formula  system  functional  remark  ¹⁷O quadrupolar coupling constant C_Q [MHz]
a-InGaZnO₄ (cooling rate 270 K/ps)  O atom (bonded to 2 In, 1 Ga and 1 Zn; 2.79 Å from the defect) at an O vacancy (charge 0; the missing O was bonded to 1 In, 1 Ga and 1 Zn; nearest metals Ga at 1.6 Å, In at 2.4 Å, Zn at 2.5 Å, Zn at 2.8 Å and In at 3.0 Å)  LAK on r²SCAN geometries  such values missed their lab check; a learned potential made the glass; it may ionize in a larger cell  1.85